With DFT (PBEsol), we obtain for CoNiSi2 (space group Pmn21) a density of states within about 0.2 eV of the Fermi level of 0.314 states/eV per atom. With DFT (PBE), we obtain for the (001) facet of IrPtSi2 (space group No. 11) (18.3 Å thick) a density of states within about 0.2 eV of the Fermi level of 0.240 states/eV per atom. Calculations on the (100) facet of ZrGa2-type TiAl2 (9.8 Å thick) with DFT (PBE) yield a density of states within about 0.2 eV of the Fermi level of 0.681 states/eV per atom. With DFT (PBE), we obtain for the (110) facet of BaFe2S3 (space group No. 63) (20.3 Å thick) (remark: doubtful) a density of states within about 0.2 eV of the Fermi level of 0.590 states/eV per atom.